Compound & System & Theory & Remark & Result \\
\hline
bare monoclinic HfO2(-111) & surface Hf atom (bonded to 5 O, and to F of the adsorbate; 1.0 Å below the adsorbate-free surface's top heavy atom) beside reacted NF3 (split into NO (with O from the slab, with no bond to the surface) and 3 × F (on Hf)), coverage 0.76 per nm² & HSE06 ΔSCF on r2SCAN+rVV10 geometries & its lab check passed, but had no case like this; other products may be lower; less sure for a transition metal in a compound & core-level Hf 4f7/2 binding-energy shift (relative to the substrate's own line) 0.58 eV \\
β-Ga$_{2}$O$_{3}$:Ge (C2/m, [Ge] = 9.5×10²⁰ cm⁻³, on 2.5% of Ga sites) & periodic supercell, dopant charge state q = 0, site next to 4 O, undoped r2SCAN cell parameters, site point group m, SOC not included & TASK on r2SCAN geometries & not checked against measurements; another form is close in energy, and other methods may prefer it & Fermi level above the conduction band edge (undoped host with as many electrons in rigid bands) 0.971 eV; density of states at the Fermi level (undoped host with as many electrons in rigid bands) 1.8e+21 per eV per cm³ \\
zinc(II) oxide (ZnO) & defect pair of O-site N and the O vacancy, charge 0, spin 1/2, about Cs symmetry, nucleus: O with 4 Zn at 1.95 to 1.99 Å, 1.95 Å from the atom with the most spin, mean of 2 alike & r2SCAN on HSE06 geometries & this charge is never the stable one; in a test radical the isotropic part was over 25% off the all-electron value & isotropic ¹⁷O hyperfine coupling a -22.8 MHz; axial ¹⁷O hyperfine coupling b (A∥ = a + 2b) -4.38 MHz \\
Σ5 (210)[001] symmetric tilt CSL boundary in L1₂ Al$_{3}$Sc with Sc substituted by P & replacing Sc at the most compressed boundary site, coverage of one solute atom per 1.12 nm² & r²SCAN & not checked against measurements; the solute relaxes over 1 Å off that site & segregation energy from a substitutional site in bulk Al3Sc (negative if bound) -1.46 eV \\
bare Mo(110) surface & F atom (bonded to 3 Mo of the surface; one of 3 alike) of the adsorbed product of the step WF4* → WF3* + F* (earlier: WF6 dissociates at its bond to F, then the fragment gives F to the face), surface coverage 0.89 nm⁻² & r2SCAN on r2SCAN+rVV10 geometries & the product may have lower forms & Bader charge of F (ground state) -0.73 e; Bader charge of F (with the core hole, counting its charge) -0.08 e; adsorbate's gain of Bader electrons with the core hole (which overstates the charge transfer) 0.40 \\
clean (010)-oriented NiSi surface (Pnma convention, b shorter than a and c) & surface Si atom (bonded to 4 Ni and Si, and to P of the adsorbate; 0.1 Å above the adsorbate-free surface's top heavy atom; one of 2 alike) beside reacted PH3 (split into PH2 (on Si) and H (on Si)), surface coverage 0.89 nm⁻² & r2SCAN on r2SCAN+rVV10 geometries & the thin slab distorts; the surface is metastable, as it has a lower form; other products may be lower & Bader charge of Si (ground state) 0.56 e; Bader charge of Si (with the core hole, counting its charge) -0.37 e; range of the initial-state Si 2p3/2 shifts over the like atoms (highest less lowest) 0.05 eV \\
the gas-phase dissociative electron attachment e⁻ + ZrH2Cl2 → ZrHCl2 + H⁻ & - & B2GP-PLYP-D3(BJ)//ωB97X-D3(BJ) & not checked against measurements & thermochemical threshold energy at 0 K 2.41 eV \\
amorphous form of Ga$_{2}$O$_{3}$ & Ga atom (neighbours O at 1.84, 1.89, 1.91, 1.91 and 2.30 Å; nearest metal Ga at 2.79 Å; 4.67 Å from the defect) at an O vacancy holding one H (charge 0; as H on metal; the missing O was bonded to 3 Ga; nearest metals Ga at 1.7 Å, Ga at 2.0 Å, Ga at 2.2 Å, Ga at 3.0 Å and Ga at 3.4 Å) & r²SCAN & a learned potential made the glass; this form is never the stable one in HSE06 & net s spin on the atom (in its PAW sphere) 0.005 electrons; net p spin on the atom (in its PAW sphere) 0.004 electrons; net d spin on the atom (in its PAW sphere) 0.001 electrons \\